{"compound": "amorphous InGaZnO4 of low density (4.75 g/cm³)", "system": "O atom (neighbours Ga at 1.84 Å (which has 4 O), Ga at 1.89 Å (4 O), In at 2.25 Å (4 O), Zn at 2.44 Å (4 O); 2.61 Å from the defect) at an O vacancy holding two H (charge 0; as two H on metals; the missing O was bonded to 2 In and 1 Zn; nearest metals In at 2.1 Å, In at 2.5 Å, Zn at 2.5 Å, Zn at 2.6 Å and Zn at 3.7 Å)", "method": "LAK ΔSCF on r2SCAN geometries", "remark": "not checked against measurements; a learned potential made the glass", "O 1s core-level binding energy shift relative to the O average in the defect-free film [eV]": 0.05}
{"compound": "Ga2O3 with an amorphous structure", "system": "O atom (neighbours Ga at 1.82 Å (which has 4 O), Ga at 1.84 Å (4 O), Ga at 2.04 Å (4 O); 2.53 Å from the defect) at an O vacancy holding two H (charge 0; as two H on metals; the missing O was bonded to 3 Ga; nearest metals Ga at 1.8 Å, Ga at 1.8 Å, Ga at 2.5 Å, Ga at 3.1 Å and Ga at 3.5 Å)", "method": "HSE06 ΔSCF on r2SCAN geometries", "remark": "not checked against measurements; a learned potential made the glass", "O 1s core-level binding energy shift relative to the O average in the defect-free film [eV]": -0.60}
{"compound": "hydroxylated α-cristobalite SiO2(101) (single silanols, 4.9 OH/nm²)", "system": "O atom (in a molecule with no bond to the surface; bonded to H and C; accepting 2 H bonds from O, donating an H bond to O) of intact adsorbed MeOH, adsorbed at an areal density of 0.61/nm²", "method": "PBEsol ΔSCF on r2SCAN+rVV10 geometries", "remark": "not checked against measurements", "O 1s core-electron binding energy shift (ΔCEBE) relative to O bonded to H and C in an isolated methanol molecule [eV]": 0.00}
{"compound": "SiO2 on Si(110) (model 2)", "system": "O atom (bonded to 2 Si at 1.60 to 1.62 Å with an angle of 138°; 4.1 Å into the amorphous SiO2 from the interface) in a stack", "method": "r2SCAN ΔSCF on HSE06 geometries", "remark": "atoms' shifts narrowly missed their lab check; one small model of the interface", "O 1s binding energy shift relative to the average inside the amorphous SiO2 [eV]": -0.12}